Simulation summary

* thermal ALD of Ru on Ru(0001) from Ru(1,3-cyclohexadiene)(CO)3, followed by HCHO, doses: 10 Pa for 2 s then 100 Pa for 10 s, with 5 s purges, chd: 1,3-cyclohexadiene: a mean-field microkinetic model on RPBE//rev-vdW-DF2 (worse than guessing on published processes) (remark: this model missed its lab check; the model has no sink for the precursor's carbon, so any that stays limits growth; no growth of Ru, with solid C favoured; that may be false, as this functional puts deposition too far uphill; not yet steady; a gap in growth may be false, as a full layer can jam in the model) net Ru growth per cycle at 400 °C 0.029 atoms/nm²